## PdAl (P213), (201) surface, outer planes as cut: Al/Al/Pd/Pd at depths of 0.0/0.3/0.5/0.7 Å
r²SCAN+rVV10//rev-vdW-DF2 results
remark: not checked against measurements
surface energy: 2.26 J/m2

## WSi2, (110) surface, C11b structure, unreconstructed
r²SCAN+rVV10 on rescaled PBEsol geometries results
remark: not checked against measurements
surface energy: 2.71 J/m2

## VSi2 (vanadium disilicide) (P6222, #180), (20-21) facet, outer planes as cut: VSi2/Si/VSi/VSi2 at depths of 0.0/0.6/0.7/1.3 Å
r²SCAN+rVV10//rev-vdW-DF2 results
remark: not checked against measurements
surface energy: 2.62 J/m2

## antipolar Pbca ZrO2 (100) slab in vacuum (6 cation layers), indices based on a 10.1 × 5.3 × 5.1 Å unit cell, 1×2 in-plane supercell, no adsorbates
LDA on r²SCAN+rVV10 geometries results
remark: not checked against measurements
surface energy (mean of both faces): 1.95 J/m2
energy relative to the bulk monoclinic (P21/c) phase: 568.9 meV per cation
energy of the crystal that it was cut from relative to the bulk monoclinic (P21/c) phase: 26.4 meV per cation
magnitude of the difference between its faces' vacuum levels: 0.00 eV

## RuAl (ruthenium aluminide) (Pm-3m, #221), (401) facet, unreconstructed, vicinal to Al-ended (100), second lowest-energy edge termination in PBEsol at midway chemical potentials, whose least coordinated atom is Al with 8 neighbours, with 0.5 fewer Al atoms per period than the crystal and its terraces would have
r²SCAN+rVV10 on rescaled PBEsol geometries results
remark: not checked against measurements
surface energy (chemical potentials midway between the pure elements' limits): 2.01 J/m2

## free-standing HfO2 slab (parent phase: polar orthorhombic Pca21, orientation: (101), cation layers: 12), c-axis polarization, 1×2 surface periodicity, positive face gaining and negative face losing 1 O²⁻ per 73 Å²
r²SCAN+rVV10 results
remark: not checked against measurements
surface energy (mean of both faces): 2.17 J/m2
energy relative to the bulk monoclinic (P21/c) phase: 456.0 meV per cation
energy of the crystal that it was cut from relative to the bulk monoclinic (P21/c) phase: 44.8 meV per cation
energy change from the bare film (per pair of charges put on the faces, negative if favorable): -3.147 eV
vacuum level at the polarization's positive face minus that at its negative face: 0.82 eV
change in ionisation energy from the bare film (from the bulk band edge, mean of both faces): 0.10 eV

## a free-standing (110) film of 4 cation layers cut from tetragonal (P42/nmc) Hf0.5Zr0.5O2, indexed on a 3.6 × 3.6 × 5.2 Å cell, Hf and Zr in alternate planes, with 2 H2O taken up on each face per 26 Å² cell
LDA on r²SCAN+rVV10 geometries results
remark: the same calculation in r2SCAN+rVV10 missed its lab check
surface energy (mean of both faces, relative to the crystal and free H2O at 0 K): -0.65 J/m2

## free-standing rock-salt (Fm-3m) AlN(100) slab with 6 cation layers, bare surfaces
LDA on r²SCAN+rVV10 geometries results
remark: not checked against measurements
surface energy (mean of both faces): 1.71 J/m2
energy relative to the bulk wurtzite (P63mc) phase: 476.8 meV per cation
energy of the crystal that it was cut from relative to the bulk wurtzite (P63mc) phase: 188.1 meV per cation
magnitude of the difference between its faces' vacuum levels: 0.01 eV

## 6-cation-layer free-standing (10-10) slab of hexagonal wurtzite ZnO (P63mc), cell: 2×1, cell area: 34 Å², NH3 uptake: 2 per face per cell
PBEsol on r²SCAN+rVV10 geometries results
remark: not checked against measurements
surface energy (mean of both faces, relative to the crystal and free NH3 at 0 K): 0.01 J/m2
energy relative to the bulk wurtzite (P63mc) phase and free NH3 at 0 K: 2.1 meV per cation
energy change from the bare film (per NH3 taken up, negative if favorable): -1.036 eV

## Ag (silver) (Fm-3m, #225), (557) facet, miscut from (111), without reconstruction
RPBE on rescaled PBEsol geometries results
remark: not checked against measurements
surface energy: 0.60 J/m2
experimental value: Ag (Fm-3m): mean surface energy = 1.14 J/m² (crystal-vapor)

## NiAl (nickel monoaluminide) (Pm-3m, #221), (501) facet, unreconstructed vicinal with (100) terraces ending in Al, minimum-energy edge termination in PBEsol with chemical potentials halfway between their limits, least coordinated site 8-coordinate Al, 0.5 Al missing per repeat compared with bulk and terraces
r²SCAN+rVV10 on rescaled PBEsol geometries results
remark: not checked against measurements
surface energy (chemical potentials midway between the pure elements' limits): 2.34 J/m2

## freestanding (100)-oriented rutile TiO2 (P42/mnm) film 6 cation layers thick, cell: 2×2, cell area: 54 Å², H2O uptake: 3 per face per cell
PBEsol on r²SCAN+rVV10 geometries results
remark: the same calculation in r2SCAN+rVV10 missed its lab check
surface energy (mean of both faces, relative to the crystal and free H2O at 0 K): -0.14 J/m2
energy change from the bare film (per H2O taken up, negative if favorable): -1.067 eV